First-principles data

| compound | symmetry | functional | V/N [A^3/atom] |
|---|---|---|---|
| tetragonal CdSnTe2 | P4/mmm, No. 123 | rMS-RPBEl | 30 |
| PtAl2In2Ga | P-4m2 | PBEsol | 20 |